| crystal | symmetry | case | functional | remark | result |
|---|---|---|---|---|---|
| HfZrO4 (HZO) | #2 | cadmium replacing zirconium, an ordered alloy | r2SCAN | this charge state isn't settled | nearest-neighbour Cd–O distance, charge state +1 2.16 Å; displacement of Cd from the lattice site in charge state +1 0.23 Å |
| amorphous oxide of In and Ga in the atomic ratio 1:5 | - | O atom (of a hydroxyl; neighbours Ga at 1.94 Å (which has 5 O), Ga at 2.02 Å (5 O); H at 0.974 Å; 0.97 Å from the defect) at interstitial H (charge +1; as a hydroxyl; nearest metals Ga at 2.4 Å, Ga at 2.5 Å, Ga at 2.9 Å, In at 3.0 Å and Ga at 3.1 Å) | r²SCAN with half a core hole | such values missed their lab check; a learned potential made the glass; includes a lasting rearrangement of the glass | O K-edge XAS onset shift vs. the same atom in the defect-free structure 2.41 eV; O K-edge XAS centroid shift vs. the same atom in the defect-free structure 1.49 eV |
| hydroxylated α-cristobalite SiO2(101) (single silanols, 4.9 OH/nm²) | - | band of the Si-O stretch of OH bonded to Hf and Si (one mode per cell) at the reacting site after the step O-HfCl3* + H2S → O-HfCl2(SH)* + HCl (earlier: HfCl4 binds at O-H and loses Cl as HCl), 1.6 nm² cell | PBEsol | such values missed their lab check in r2SCAN+rVV10; the product may have lower forms | harmonic vibrational frequency 805 cm^-1 |
| excess Co atom in non-crystalline Ge2As3Se5 | - | charge 0, mean over cells' lowest sites | HSE06 on r²SCAN geometries | not checked against measurements; a learned potential made the glass; the guest binds to a flaw of the glass in some cells; the glass settled further in some cells | solution energy (atomic Co reference) -3.27 eV |
| •N≡Si2Ga dangling bond with an added F, near the interface of Si3N4 on polar-face GaN | - | 1.1 Å into the amorphous Si3N4 from interface 1, the Ga face, (0001), of GaN against Si3N4 | HSE06 | one site in one model; the site was built around H, so may be tight; a lower structure may be missing; the passivant doesn't stay bonded at the defect; the defect moves or rebonds away from this site; not checked against measurements | energy gained by binding F, relative to interstitial F 4.7 Å into a-Si3N4, for E_F at the centre of the GaN gap -0.60 eV; F passivation (binding) energy vs. interstitial F at 4.7 Å depth in amorphous Si3N4, E_C − E_F = 0 in GaN, positive if bound -0.65 eV |
| amorphous oxide of In and Zn in the atomic ratio 1:2 | - | Zn atom (neighbours O at 1.87, 1.88 and 1.93 Å; nearest metal Zn at 2.88 Å; 2.32 Å from the defect) at an O vacancy (charge +2; the missing O was bonded to 4 Zn; nearest metals Zn at 2.0 Å, Zn at 2.1 Å, Zn at 2.3 Å, Zn at 2.5 Å and Zn at 3.5 Å) | r2SCAN | such values missed their lab check; a learned potential made the glass; includes a lasting rearrangement of the glass | ⁶⁷Zn NMR quadrupolar coupling parameter C_Q 53.7 MHz; EFG asymmetry parameter η 0.19 |
| organosilica glass (SiCOH) with equimolar CH3 and Si (model composition Si22C22O33H66) | - | reaction Si-CH3 + H2S → Si-SH + CH4 of one molecule with one Si-CH3 bond, at one 1.84 Å bond picked for a low transition state, with the attacked Si bonded to 3 O and 1 C, and the leaving C to 3 H and 1 Si at angles of 111°, 111° and 112° to the bond | PBE0-D3(BJ) on r²SCAN+rVV10 geometries | the same calculation in r2SCAN+rVV10 missed its lab check on reaction energies; the glass is a bond-switching model | overall reaction energy from the separated molecule and glass to the reacted glass and gaseous by-product (negative if exothermic) -0.68 eV |
| reaction 1/2 [RuCl2(CO)3]2(g) + 3 [Al(CH3)2Cl]2(g) → RuAl2(s) + 4 Al(CH3)Cl2(g) + 3 CO(g) + 8 CH3(g) | - | - | RPBE//rev-vdW-DF2 | this method missed its lab check, putting depositions too far uphill | electronic contribution to the reaction energy 15.17 eV; Gibbs free energy of reaction at 200 °C and 1 bar partial pressure of each gas 5.89 eV; Gibbs free energy of reaction at 300 °C and 1 bar partial pressure of each gas 4.20 eV; Gibbs free energy of reaction at 400 °C and 1 bar partial pressure of each gas 2.52 eV |